Simulation summary

With r2SCAN+rVV10, we obtain for the reaction [C5H9O2]* + HfCl4 → Cl* + [C5H9O2]HfCl3 at a full inhibitor layer of pivalic acid (bound by tBuCOOH + OH* → C5H9O2* + H2O; 2.8 per nm²), less one molecule per cell, on amorphous SiO2 with 4.1 OH per nm² (1.45 nm² cell) (remark: one patch of a glass that a learned potential made; the slab has a lower form) a Bader charge of the reacting Si atom at the transition state of 3.32 e, a Bader charge of the reacting O atom at the transition state of -1.37 e, a Bader charge of the reacting Hf atom at the transition state of 2.53 e and a Bader charge of the reacting Cl atom at the transition state of -0.67 e.
Calculations on the etch step (*N)2(*NH)SiF + CHF3(g) → (*N)2SiF2···*NH(CHF2) (CHF3 adding across the Si-N back bond (to *NH)) on β-Si3N4(0001) with 6.0 F and 6.0 NH per nm² (1.50 nm² cell) with r2SCAN+rVV10 (remark: charges from the smooth valence density) yield a Bader charge of the reacting Si atom at the transition state of 3.19 e, a Bader charge of the reacting N atom at the transition state of -1.71 e, a Bader charge of the reacting C atom at the transition state of 1.53 e and a Bader charge of the reacting F atom at the transition state of -0.86 e.